At the MACE-MPA-0 (machine-learned potential) level, MnAg<sub>3</sub>Se<sub>4</sub> (I-42m) shows a lowest optical phonon at the zone centre (negative if imaginary) of 34.86 cm⁻¹.
At the MEAM (force field) level, FeCo<sub>2</sub>Ni<sub>2</sub> (R-3m) shows a lowest optical phonon at the zone centre (negative if imaginary) of 84.86 cm⁻¹.
According to SevenNet-l3i5 (machine-learned potential), Mg<sub>2</sub>CuAs<sub>2</sub>O<sub>8</sub> (P-1) has a lowest optical phonon at the zone centre (negative if imaginary) of 112.0 cm⁻¹.
At the PET-OMat-S (machine-learned potential) level, MgRh<sub>2</sub>Si (Cmcm) shows a lowest optical phonon at the zone centre (negative if imaginary) of 115.6 cm⁻¹.
At the DFT-PBEsol level, CaPtPdGa<sub>2</sub> (P4/nmm) shows a lowest optical phonon at the zone centre (negative if imaginary) of 52.43 cm⁻¹.
According to MACE-MPA-0 (machine-learned potential), BaSrPd<sub>2</sub>P<sub>2</sub> (P-3m1) has a lowest optical phonon at the zone centre (negative if imaginary) of 66.02 cm⁻¹.
At the MACE-MPA-0 (machine-learned potential) level, TiMnPtAl (F-43m) shows a lowest optical phonon at the zone centre (negative if imaginary) of 166.6 cm⁻¹.
According to MACE-MPA-0 (machine-learned potential), Mg<sub>3</sub>La<sub>2</sub>Pd<sub>2</sub> (C2/m) has a lowest optical phonon at the zone centre (negative if imaginary) of 65.12 cm⁻¹.
At the PET-MAD-S 1.6 (machine-learned potential) level, ScHfCu (I4mm) shows a lowest optical phonon at the zone centre (negative if imaginary) of 130.0 cm⁻¹.
At the DFT-PBEsol level, In4GaAsSb4 (I-4m2) shows a lowest optical phonon at the zone centre (negative if imaginary) of 32.95 cm⁻¹.
At the SevenNet-0 (machine-learned potential) level, Ni<sub>6</sub>In<sub>2</sub>N (Fm-3m) shows a lowest optical phonon at the zone centre (negative if imaginary) of 67.34 cm⁻¹.
According to PET-OMAD-S (machine-learned potential), Pd5Ag4Zn (P4/mmm) has a lowest optical phonon at the zone centre (negative if imaginary) of 45.10 cm⁻¹.
At the PET-OMat-S (machine-learned potential) level, MgGa<sub>2</sub> (I4/mmm) shows a lowest optical phonon at the zone centre (negative if imaginary) of 77.26 cm⁻¹.
At the DFT-PBEsol level, SrZrPt2 (P4/mmm) shows a lowest optical phonon at the zone centre (negative if imaginary) of 73.56 cm⁻¹.
At the MEAM (force field) level, MnCo5 (P4/mmm) shows a lowest optical phonon at the zone centre (negative if imaginary) of 95.84 cm⁻¹.
At the rVV10 level, ordered GaTe<sub>0.5</sub>S<sub>0.5</sub> (C2/m) shows a lowest optical phonon at the zone centre (negative if imaginary) of 52.03 cm⁻¹.